Task: estimate the PBEsol result for W₂MoTaN₄ (space group #156) (uniaxial strain ∥ [11̄00]: -3.6%).
Answer: density of states within about 0.2 eV of the Fermi level 0.310 states/eV per atom, energy relative to the unstrained cell 24.16 meV/atom and uniaxial stress, positive in tension -21.80 GPa

Q: What does LDA give for PbMoCSn (space group Pmm2)?
A: The density of states within about 0.2 eV of the Fermi level is 0.588 states/eV per atom and the mean Fermi velocity is 3.820 10⁵ m/s.

Q: What does LDA give for K₂TaBiO₆ (space group #38)?
A: The density of states within about 0.2 eV of the Fermi level is 0.259 states/eV per atom.

Q: What does LDA give for Ag₂In (space group #8) (-2.4% equibiaxial strain in (001))?
A: The density of states within about 0.2 eV of the Fermi level is 0.260 states/eV per atom, the energy relative to the unstrained cell is 8.881 meV/atom and the mean in-plane stress, positive in tension is -3.387 GPa.

Task: estimate the PBEsol result for SnReS2Se2 (space group P3m1).
Answer: density of states within about 0.2 eV of the Fermi level 0.513 states/eV per atom

Task: estimate the r²SCAN result for TiNbRu4Al2 (space group R-3m) (-1% biaxial strain in the (0001) plane).
Answer: density of states within about 0.2 eV of the Fermi level 0.526 states/eV per atom, energy relative to the unstrained cell 3.538 meV/atom and mean in-plane stress, positive in tension -4.151 GPa

Q: What does rev-vdW-DF2 give for TaMoSTe3 (space group P3m1) (+2.25% shear strain between [1-100] and [0001])?
A: The density of states within about 0.2 eV of the Fermi level is 0.614 states/eV per atom, the energy relative to the unstrained cell is 0.360 meV/atom and the shear stress is 0.224 GPa.

Task: estimate the PBE result for HfWCo (space group Fmmm) (+0.75% biaxial strain in the (100) plane).
Answer: density of states within about 0.2 eV of the Fermi level 0.804 states/eV per atom

Task: estimate the PW91 result for NbAg (space group P4/nmm).
Answer: density of states within about 0.2 eV of the Fermi level 0.833 states/eV per atom

Q: What does PBEsol give for Zr3Al (space group P63/mmc)?
A: The density of states within about 0.2 eV of the Fermi level is 0.849 states/eV per atom.

Task: estimate the PBEsol result for Li₂AuSn (space group #216).
Answer: density of states within about 0.2 eV of the Fermi level 0.250 states/eV per atom and mean Fermi velocity 10.61 10⁵ m/s

Q: What does PBEsol give for RuCoAl2 (space group P4/mmm)?
A: The density of states within about 0.2 eV of the Fermi level is 0.568 states/eV per atom and the mean Fermi velocity is 3.799 10⁵ m/s.

Task: estimate the vdW-DF result for AgCuCo (space group #107) (at 3 GPa).
Answer: density of states within about 0.2 eV of the Fermi level 1.006 states/eV per atom, mean Fermi velocity 2.897 10⁵ m/s, spin polarisation near the Fermi level -71.62 % and largest spin moment on one atom 1.684 μB

Task: estimate the LDA (VWN) result for MoN (space group P63/mmc) (-2.4% biaxial strain in the (0001) plane).
Answer: density of states within about 0.2 eV of the Fermi level 0.368 states/eV per atom

Q: What does r²SCAN give for alpha-chromium?
A: The density of states within about 0.2 eV of the Fermi level is 0.614 states/eV per atom, the mean Fermi velocity is 5.707 10⁵ m/s, the shear modulus (Hill average) is 132.3 GPa, the Young's modulus (Hill average) is 343.7 GPa, the elastic constant C11 is 555.0 GPa and the elastic constant C12 is 150.0 GPa.
Measurements on it find a shear modulus of 115.4 GPa, a Young's modulus of 279.1 GPa (293 K), a C11 of 339.8 GPa (bcc, 298 K) and a C12 of 67.8 GPa (single crystal, 293 K).

Q: What does PBEsol give for fcc titanium (at 2 GPa)?
A: The density of states within about 0.2 eV of the Fermi level is 1.694 states/eV per atom and the mean Fermi velocity is 3.463 10⁵ m/s.

Q: What does PBEsol give for MnFe₂CoNi₂ (space group #10)?
A: The density of states within about 0.2 eV of the Fermi level is 0.753 states/eV per atom, the spin polarisation near the Fermi level is -44.94 % and the largest spin moment on one atom is 3.103 μB.

Q: What does PBEsol give for CrReO₆ (space group #99) (keeping the CrMoO₆ lattice)?
A: The density of states within about 0.2 eV of the Fermi level is 0.334 states/eV per atom, the spin polarisation near the Fermi level is 16.99 % and the largest spin moment on one atom is 0.143 μB.

Q: What does r²SCAN give for rhodium dioxide (space group #225)?
A: The density of states within about 0.2 eV of the Fermi level is 0.448 states/eV per atom and the mean Fermi velocity is 4.683 10⁵ m/s.

Q: What does PBE give for Co₂NiSn₂S₂ (space group #12) (uniaxial [001] strain of +2%, laterally clamped)?
A: The density of states within about 0.2 eV of the Fermi level is 0.884 states/eV per atom, the energy relative to the unstrained cell is 2.976 meV/atom and the uniaxial stress, positive in tension is 2.786 GPa.

Task: estimate the RPBE result for HfMoN2 (space group P-6m2) (+1% biaxial strain in the (11-20) plane).
Answer: density of states within about 0.2 eV of the Fermi level 0.640 states/eV per atom, energy relative to the unstrained cell 3.165 meV/atom and mean in-plane stress, positive in tension 4.606 GPa

Task: estimate the AM05 result for iron palladium (space group #166).
Answer: density of states within about 0.2 eV of the Fermi level 0.936 states/eV per atom, mean Fermi velocity 3.608 10⁵ m/s, spin polarisation near the Fermi level -69.41 % and largest spin moment on one atom 2.897 μB
Experimentally, FePd (CuAu (L1_0) type, ordered, P4/mmm) has an ordered moment of 2.9 μB (for Fe, extrapolated to 0 K, neutron diffraction and magnetization).

Task: estimate the SCAN result for zirconium carbosulfide MAX phase (at 7.5 GPa).
Answer: density of states within about 0.2 eV of the Fermi level 0.185 states/eV per atom

Task: estimate the WC result for ScTaV₂Re₂ (space group #44) (at 12 GPa).
Answer: density of states within about 0.2 eV of the Fermi level 0.456 states/eV per atom